Calculated properties

hydroxylated α-cristobalite SiO2(101) (single silanols, 4.9 OH/nm²), band of the bend of CH bonded to two C (mixed with the C-C stretch of CH bonded to two C; O-C stretch of CH3 bonded to O; the 3rd highest in wavenumber of 8 such; one mode per cell) at the reacting site after the step O-H* + SiPh(OMe)3 → O-SiPh(OMe)2* + MeOH, cell covering 1.6 square nanometres
functional: r2SCAN+rVV10
remark: such values missed their lab check in r2SCAN+rVV10; the product may have lower forms
harmonic frequency: 1098 cm-1

monoclinic HfO2 (-111) surface after fluorination (18.3 × 10¹⁴ F atoms/cm²), surface Hf atom (bonded to 3 O and 4 F, and to O of the adsorbate; 2.2 Å below the adsorbate-free surface's top heavy atom) beside intact adsorbed dicobalt hexacarbonyl tert-butylacetylene, θ = 0.76 nm⁻²
functional: r2SCAN on r2SCAN+rVV10 geometries
remark: the surface is metastable, as it has a lower form; a bond of the surface opens; less sure, as electrons probably drifted into a level that the hole pulls down
Bader charge of Hf with the core hole (hole charge included): 2.80 e